Calculated properties

GGA-PBEsol gives Ga2Sc7Te2 (space group No. 12) (wavelength: 633, thickness: 10) a least plasma energy over polarisations of 1.03 eV, a ratio of the second-greatest to the greatest of the three principal plasma energies of 0.69, a reflectance at 633 nm of 45 %, a plasmonic quality −ε1/ε2 at 633 nm of 0.00, a lightness L* of 71 and a redness a* of 2.

r²SCAN predicts that Ga5MgO8 (space group No. 216) has a least plasma energy over polarisations of 2.84 eV, a ratio of the second-greatest to the greatest of the three principal plasma energies of 1, a share of sunlight that a flat surface absorbs of 73 %, a transmittance of daylight through a film 10 nm thick of 91 %, a plasmonic quality −ε1/ε2 at 633 nm of 0.01 and a reflectance at 633 nm of 20 %.

r²SCAN gives MnP-type NiSi (space group Pnma) (wavelength: 633, thickness: 10) a least plasma energy over polarisations of 4.96 eV, a ratio of the second-greatest to the greatest of the three principal plasma energies of 0.96, a reflectance at 633 nm of 49 %, a plasmonic quality −ε1/ε2 at 633 nm of 0.00, a lightness L* of 77 and a redness a* of -4.

r²SCAN predicts that NiTa8C4S8 (space group P-3m1) (wavelength: 555, thickness: 200) has a least plasma energy over polarisations of 0.74 eV, a ratio of the second-greatest to the greatest of the three principal plasma energies of 1, a reflectance at 555 nm of 29 %, a plasmonic quality −ε1/ε2 at 555 nm of 0.00, a lightness L* of 61.8 and a redness a* of 0.00.

r²SCAN gives HgPbSe (space group No. 67) (wavelength: 555, thickness: 200) a least plasma energy over polarisations of 2.59 eV, a ratio of the second-greatest to the greatest of the three principal plasma energies of 0.92, a reflectance at 555 nm of 52 %, a plasmonic quality −ε1/ε2 at 555 nm of 0.00, a lightness L* of 77.4 and a redness a* of -1.

r²SCAN gives CrB-type scandium monosilicide (wavelength: 190, thickness: 10) a least plasma energy over polarisations of 2.37 eV, a ratio of the second-greatest to the greatest of the three principal plasma energies of 0.50, a reflectance at 190 nm of 50 %, a plasmonic quality −ε1/ε2 at 190 nm of 0.39, a lightness L* of 71 and a redness a* of 0.00.

GGA-PBEsol gives ZnMg4Ca (space group No. 51) (wavelength: 300, thickness: 10) a least plasma energy over polarisations of 3.86 eV, a ratio of the second-greatest to the greatest of the three principal plasma energies of 0.88, a reflectance at 300 nm of 69 %, a plasmonic quality −ε1/ε2 at 300 nm of 1.77, a lightness L* of 93 and a redness a* of -1.

r2SCAN+rVV10 predicts that YCa3Se4 (space group No. 65) has a least plasma energy over polarisations of 3.21 eV, a ratio of the second-greatest to the greatest of the three principal plasma energies of 0.92, a share of sunlight that a flat surface absorbs of 69 %, a transmittance of daylight through a film 10 nm thick of 93 %, a plasmonic quality −ε1/ε2 at 633 nm of 0.00 and a reflectance at 633 nm of 7 %.

r²SCAN predicts that CuRh5 (space group No. 164) (wavelength: 800, thickness: 10) has a least plasma energy over polarisations of 6.18 eV, a ratio of the second-greatest to the greatest of the three principal plasma energies of 1, a reflectance at 800 nm of 83 %, a plasmonic quality −ε1/ε2 at 800 nm of 1.07, a lightness L* of 91 and a redness a* of 1.

r²SCAN gives IrBi2O6 (space group No. 136) a least plasma energy over polarisations of 1.05 eV, a ratio of the second-greatest to the greatest of the three principal plasma energies of 0.87, a share of sunlight that a flat surface absorbs of 65 %, a transmittance of daylight through a film 10 nm thick of 71 %, a plasmonic quality −ε1/ε2 at 633 nm of 0.00 and a reflectance at 633 nm of 14 %.

r²SCAN gives TaTe5 (space group No. 63) (wavelength: 633, thickness: 10) a least plasma energy over polarisations of 0.72 eV, a ratio of the second-greatest to the greatest of the three principal plasma energies of 0.86, a reflectance at 633 nm of 42 %, a plasmonic quality −ε1/ε2 at 633 nm of 0.00, a lightness L* of 71 and a redness a* of -1.

r2SCAN+rVV10 gives Nb4Sr3Li2O13 (space group No. 139) a least plasma energy over polarisations of 0.08 eV, a ratio of the second-greatest to the greatest of the three principal plasma energies of 1, a share of sunlight that a flat surface absorbs of 56 %, a transmittance of daylight through a film 10 nm thick of 99 %, a plasmonic quality −ε1/ε2 at 633 nm of 0.00 and a reflectance at 633 nm of 1 %.

r²SCAN gives ThRhSn (space group P-62m) (wavelength: 633, thickness: 10) a least plasma energy over polarisations of 1.63 eV, a ratio of the second-greatest to the greatest of the three principal plasma energies of 0.56, a reflectance at 633 nm of 54 %, a plasmonic quality −ε1/ε2 at 633 nm of 0.00, a lightness L* of 76 and a redness a* of 3.

r²SCAN predicts that half-Heusler PtMgSb has a least plasma energy over polarisations of 6.27 eV, a ratio of the second-greatest to the greatest of the three principal plasma energies of 1, a share of sunlight that a flat surface absorbs of 39 %, a transmittance of daylight through a film 10 nm thick of 74 %, a plasmonic quality −ε1/ε2 at 633 nm of 1.04 and a reflectance at 633 nm of 54 %.

GGA-PBEsol predicts that ZrMo3N4 (space group Pm-3m) (wavelength: 633, thickness: 10) has a least plasma energy over polarisations of 7.07 eV, a ratio of the second-greatest to the greatest of the three principal plasma energies of 1, a reflectance at 633 nm of 85 %, a plasmonic quality −ε1/ε2 at 633 nm of 2.49, a lightness L* of 86 and a redness a* of 10.

r²SCAN gives AgIrNd2 (space group No. 11) (wavelength: 300, thickness: 10) a least plasma energy over polarisations of 3.39 eV, a ratio of the second-greatest to the greatest of the three principal plasma energies of 0.92, a reflectance at 300 nm of 48 %, a plasmonic quality −ε1/ε2 at 300 nm of 0.311, a lightness L* of 76 and a redness a* of -1.

r2SCAN+rVV10 gives Nd4SbTe3 (space group No. 65) a least plasma energy over polarisations of 4.21 eV, a ratio of the second-greatest to the greatest of the three principal plasma energies of 0.93, a share of sunlight that a flat surface absorbs of 51 %, a plasmonic quality −ε1/ε2 at 800 nm of 1.31, a reflectance at 800 nm of 57 % and a contrast of the reflectance between polarisations at 800 nm of 5 points.

r²SCAN predicts that CuCa3ON2 (space group No. 123) has a least plasma energy over polarisations of 1.24 eV, a ratio of the second-greatest to the greatest of the three principal plasma energies of 1, a share of sunlight that a flat surface absorbs of 67 %, a plasmonic quality −ε1/ε2 at 1550 nm of 1.86, a reflectance at 1550 nm of 75 % and a contrast of the reflectance between polarisations at 1550 nm of 55 points.

GGA-PBEsol gives antiperovskite InEr3N (wavelength: 555, thickness: 200) a least plasma energy over polarisations of 3.34 eV, a ratio of the second-greatest to the greatest of the three principal plasma energies of 1, a width of the clear window above the lowest plasmon of 0.29 eV, a reflectance at 555 nm of 59 %, a plasmonic quality −ε1/ε2 at 555 nm of 0.13 and a lightness L* of 80.8.

r²SCAN predicts that Co2CuGe2 (space group Pnma) (wavelength: 633, thickness: 10) has a least plasma energy over polarisations of 2.11 eV, a ratio of the second-greatest to the greatest of the three principal plasma energies of 0.55, a reflectance at 633 nm of 53 %, a plasmonic quality −ε1/ε2 at 633 nm of 0.04, a lightness L* of 75 and a redness a* of 2.

r²SCAN predicts that Sc3CaAsSe3 (space group No. 221) has a least plasma energy over polarisations of 4.25 eV, a ratio of the second-greatest to the greatest of the three principal plasma energies of 1, a share of sunlight that a flat surface absorbs of 59 %, a transmittance of daylight through a film 200 nm thick of 6 %, a plasmonic quality −ε1/ε2 at 555 nm of 0.00 and a reflectance at 555 nm of 19 %.

r2SCAN+rVV10 predicts that Sc5GeTe5 (space group C2/m) has a least plasma energy over polarisations of 2.35 eV, a ratio of the second-greatest to the greatest of the three principal plasma energies of 0.89, a share of sunlight that a flat surface absorbs of 63 %, a transmittance of daylight through a film 10 nm thick of 35 %, a plasmonic quality −ε1/ε2 at 633 nm of 0.00 and a reflectance at 633 nm of 38 %.

r²SCAN gives Zr4MgN5 (space group No. 87) a least plasma energy over polarisations of 4.96 eV, a ratio of the second-greatest to the greatest of the three principal plasma energies of 0.68, a share of sunlight that a flat surface absorbs of 34 %, a transmittance of daylight through a film 200 nm thick of 0.00 %, a plasmonic quality −ε1/ε2 at 555 nm of 1.65 and a reflectance at 555 nm of 70 %.

r²SCAN predicts that PrSbTe (space group No. 129) (wavelength: 633, thickness: 10) has a least plasma energy over polarisations of 1.19 eV, a ratio of the second-greatest to the greatest of the three principal plasma energies of 1, a reflectance at 633 nm of 34 %, a plasmonic quality −ε1/ε2 at 633 nm of 0.00, a lightness L* of 61 and a redness a* of 6.